Computed values

| formula | space group | system | theory | remark | result |
|---|---|---|---|---|---|
| RbPBr6 | C2/m | - | PBEsol | - | mean distance from the Br site to its first shell of neighbours 2.364 Å |
| Hf4Ge4Se3S | I4mm, #107 | - | HISS | - | volume 18 Å³ per atom |
| CoNi2Cu3Zn3Al3 | Cmm2 | - | SevenNet-0 (machine-learned potential) | - | transverse speed of sound in a polycrystal 1.895 km/s; elastic Debye temperature 274.1 K |
| CsSnFBr2 | P21/m | - | vdW-DF2 | doubtful | hole mass (harmonic mean over directions) 1.196 m_e |
| HfZrMn4 | F-43m | +0.5% uniaxial strain along [110] | AM05 | - | density of states within about 0.2 eV of the Fermi level 1.095 states/eV per atom; spin polarisation near the Fermi level 36.89 %; largest spin moment on one atom 0.818 μB |
| ZrAgIn2 | P4/mmm, #123 | - | rev-vdW-DF2 | - | density of states within about 0.2 eV of the Fermi level 0.383 states/eV per atom; mean Fermi velocity 5.810 10⁵ m/s |
| MgHg2ZnTe4 | R3m, #160 | - | PBEsol | - | bulk modulus 42 GPa |
| TaAgNiCu | I-4m2 | - | r2SCAN-L | - | computed band gap 0.0 eV |
| AlB3P4 | R3m, #160 | - | r2SCAN | - | lattice constant a 3.352 Å; lattice constant c 33.77 Å; density 2.779 g/cm³; mean distance to the nearest neighbour 2.009 Å |
| NbTiCN | P-6m2 | - | PBEsol | - | resistivity at 300 K 37 μΩ cm |
| epsilon-InSe | P-6m2, #187 | - | HSE06+D3 | - | volume 30 Å³ per atom |
| ZrCuSn | P63mc | +1.5% biaxial strain in the (0001) plane | HSE06 | without LO-TO splitting | highest zone-center phonon frequency 201 cm⁻¹ |